First-principles data

We ran r2SCAN with HSE06 band edges + a polaron self-interaction correction on Li on Y's site in YAG (Y3Al5O12) (Ia-3d) and found that its 0–0 transition energy for electron capture starting from charge state -1 is 4.02 eV, its structural relaxation energy after a defect of charge -1 captures an electron is 1.28 eV, its avg. phonon energy (e⁻ capture at q = -1) is 67 meV, its Huang–Rhys factor S (lower bound, electron capture, q = -1) is 19.0, its classical electron capture barrier for charge state -1 is 1.47 eV and its emission bandwidth at room temperature for electron capture by a center of charge -1 is 0.74 eV. When Ga-site Hf (Hf(Ga)) in luzonite Ga₃AlAs₄ (P4̄3m, cubic) (alloy with an ordered atomic arrangement) is calculated with DD-RSH-CAM (remark: this method missed its lab check on levels), the zero-phonon transition energy for hole capture by the q = 0 defect is 1.40 eV, the relaxation energy for hole capture in charge state 0 is 0.08 eV, the photoluminescence peak energy for radiative recombination of a valence-band hole with the defect in charge state 0 is 1.31 eV and the spectral width of the emission at room temperature (h⁺ capture, initial q = 0) is 0.16 eV. When Al-site Mo (Mo(Al)) in InAl₃P₄ (P4̄3m, cubic) (alloy with an ordered atomic arrangement) is calculated with DD-RSH-CAM, the 0–0 transition energy for electron capture starting from charge state +1 is 1.31 eV, the structural relaxation energy after a defect of charge +1 captures an electron is 0.23 eV, the avg. phonon energy (e⁻ capture at q = +1) is 38 meV, the Huang–Rhys factor S (lower bound, electron capture, q = +1) is 6.0, the classical electron capture barrier for charge state +1 is 1.26 eV and the luminescence band maximum for radiative capture of an electron by the defect with charge +1 is 1.08 eV. When Mg-site Hf (Hf(Mg)) in MgZnSe₂ (P4̄m2, tetragonal) (alloy with an ordered atomic arrangement) is calculated with DFT-HSE06, the zero-phonon transition energy for hole capture by the q = +1 defect is 1.94 eV, the relaxation energy for hole capture in charge state +1 is 0.36 eV, the average phonon energy for hole capture in charge state +1 is 26 meV, the S (Huang–Rhys, lower bound) for h⁺ capture at q = +1 is 13.7, the classical hole capture barrier from the configuration coordinate diagram (initial charge +1) is 1.73 eV and the photoluminescence peak energy for radiative recombination of a valence-band hole with the defect in charge state +1 is 1.58 eV. We ran DD-RSH-CAM on interstitial H (Hᵢ) in 2H-MoTe₂ (remark: this method missed its lab check on levels) and found that its zero-phonon transition energy for hole capture by the q = 0 defect is 0.72 eV, its relaxation energy for hole capture in charge state 0 is 0.37 eV, its average phonon energy for hole capture in charge state 0 is 16 meV, its S (Huang–Rhys, lower bound) for h⁺ capture at q = 0 is 24.0, its classical hole capture barrier from the configuration coordinate diagram (initial charge 0) is 0.08 eV and its photoluminescence peak energy for radiative recombination of a valence-band hole with the defect in charge state 0 is 0.35 eV. We ran r2SCAN with HSE06 band edges on Ca-site Nb (Nb(Ca)) in cubic CaF₂ and found that its 0–0 transition energy for electron capture starting from charge state +2 is 5.02 eV, its structural relaxation energy after a defect of charge +2 captures an electron is 2.47 eV, its avg. phonon energy (e⁻ capture at q = +2) is 42 meV, its Huang–Rhys factor S (lower bound, electron capture, q = +2) is 58.3, its classical electron capture barrier for charge state +2 is 0.65 eV and its emission bandwidth at room temperature for electron capture by a center of charge +2 is 0.93 eV. When a Bi atom occupying an Al lattice site in GaAl3P4 (P-43m, #215) (ordered phase of the alloy) is calculated with r2SCAN with HSE06 band edges, the zero-phonon transition energy for hole capture by the q = 0 defect is 1.30 eV, the relaxation energy for hole capture in charge state 0 is 0.13 eV, the average phonon energy for hole capture in charge state 0 is 41 meV, the S (Huang–Rhys, lower bound) for h⁺ capture at q = 0 is 3.2, the classical hole capture barrier from the configuration coordinate diagram (initial charge 0) is 2.59 eV and the spectral width of the emission at room temperature (h⁺ capture, initial q = 0) is 0.21 eV. We ran r2SCAN+rVV10 with HSE06 band edges on Ge-site W (W(Ge)) in Ge₄Se₃S (P1̄, triclinic) (at the 2i position of the ordered alloy, a site surrounded by 1 S and 2 Se atoms at 2.53 Å on average) (remark: a charge may not be stable) and found that its zero-phonon transition energy for hole capture by the q = -1 defect is 0.84 eV, its relaxation energy for hole capture in charge state -1 is 0.24 eV, its average phonon energy for hole capture in charge state -1 is 25 meV, its S (Huang–Rhys, lower bound) for h⁺ capture at q = -1 is 9.6, its classical hole capture barrier from the configuration coordinate diagram (initial charge -1) is 0.38 eV and its spectral width of the emission at room temperature (h⁺ capture, initial q = -1) is 0.27 eV. When Te-site Sb (Sb(Te)) in Mg₃CdTe₄ (P4̄3m, cubic) (alloy with an ordered atomic arrangement) is calculated with DFT-HSE06 (remark: not checked against measurements), the 0–0 transition energy for electron capture starting from charge state 0 is 1.83 eV, the structural relaxation energy after a defect of charge 0 captures an electron is 0.43 eV, the avg. phonon energy (e⁻ capture at q = 0) is 25 meV, the Huang–Rhys factor S (lower bound, electron capture, q = 0) is 17.4, the classical electron capture barrier for charge state 0 is 1.15 eV and the luminescence band maximum for radiative capture of an electron by the defect with charge 0 is 1.41 eV. We ran DFT-HSE06 on interstitial P (Pᵢ) in α-quartz SiO₂ (remark: a lower state may be missing; this method missed its lab check on levels) and found that its 0–0 transition energy for electron capture starting from charge state +1 is 4.45 eV, its structural relaxation energy after a defect of charge +1 captures an electron is 3.15 eV, its avg. phonon energy (e⁻ capture at q = +1) is 59 meV, its classical electron capture barrier for charge state +1 is 0.13 eV, its luminescence band maximum for radiative capture of an electron by the defect with charge +1 is 1.30 eV and its emission bandwidth at room temperature for electron capture by a center of charge +1 is 1.12 eV. When P-site Ge (Ge(P)) in InAlP₂ (P4̄m2, tetragonal) is calculated with r2SCAN with HSE06 band edges (remark: this method missed its lab check on levels), the 0–0 transition energy for electron capture starting from charge state 0 is 1.54 eV, the structural relaxation energy after a defect of charge 0 captures an electron is 0.25 eV, the avg. phonon energy (e⁻ capture at q = 0) is 30 meV, the Huang–Rhys factor S (lower bound, electron capture, q = 0) is 8.5, the classical electron capture barrier for charge state 0 is 1.66 eV and the emission bandwidth at room temperature for electron capture by a center of charge 0 is 0.28 eV. We ran DD-RSH-CAM on interstitial C (Cᵢ) in Ga₇AlAs₈ (F4̄3m, cubic) (alloy with an ordered atomic arrangement) (remark: a lower state may be missing; this method missed its lab check on levels) and found that its zero-phonon transition energy for hole capture by the q = -1 defect is 1.05 eV, its relaxation energy for hole capture in charge state -1 is 0.37 eV, its average phonon energy for hole capture in charge state -1 is 38 meV, its S (Huang–Rhys, lower bound) for h⁺ capture at q = -1 is 9.6, its classical hole capture barrier from the configuration coordinate diagram (initial charge -1) is 0.32 eV and its photoluminescence peak energy for radiative recombination of a valence-band hole with the defect in charge state -1 is 0.68 eV.